| Compound | Case | Method | Remark | Result |
|---|---|---|---|---|
| otherwise H-covered Si(001)-2×1 | reaction PH3(g) → PH2* + H* (dissociative adsorption) at the two atoms of one dimer (bare Ge and bare Ge), 2.36 nm² cell | rev-vdW-DF2//r2SCAN+rVV10 | r2SCAN+rVV10 missed its lab check on barriers | activation barrier (from the adsorbed state) 0.79 eV; transition-state energy (relative to the separated reactants) -0.07 eV; reverse barrier 1.47 eV |
| amorphous In-Zn-O with In:Zn = 1:3 | O atom (bonded to 2 In and 2 Zn; 3.81 Å from the defect) at an O vacancy (charge +2; the missing O was bonded to 2 In and 2 Zn; nearest metals Zn at 1.8 Å, Zn at 2.4 Å, In at 2.6 Å, Zn at 2.6 Å and In at 2.7 Å) | LAK on r2SCAN geometries | such values missed their lab check; a learned potential made the glass | quadrupole coupling C_Q of ¹⁷O 2.10 MHz |